How well do first-principles methods describe CaNi5 (P6/mmm)?

Lattice constant a
- calculated, DFT (PBEsol): 4.849 Å
- calculated, DFT (r2SCAN): 4.884 Å
- calculated, DFT (PBE): 4.935 Å
- experiment: 4.96 Å (Zn5Ca type)
- experiment: 4.95 Å (CaCu5 type)
- experiment: 4.952 Å (D2d)
- experiment: 4.952 Å (powder, before hydrogen activation, X-ray diffraction)

Lattice constant c
- calculated, DFT (PBEsol): 3.879 Å
- calculated, DFT (PBE): 3.938 Å
- calculated, DFT (r2SCAN): 3.888 Å
- experiment: 3.94 Å (D2d)
- experiment: 3.937 Å (D2d)
- experiment: 3.936 Å (CaCu5 type)

Density
- calculated, DFT (PBEsol): 7.013 g/cm³
- calculated, r²SCAN+rVV10: 6.98 g/cm³
- calculated, DFT (PBE): 6.664 g/cm³
- calculated, DFT (r2SCAN): 6.9 g/cm³
- experiment: 6.5 g/cm³
- experiment: 6.61 g/cm³ (CaCu5 type, calculated from lattice parameters)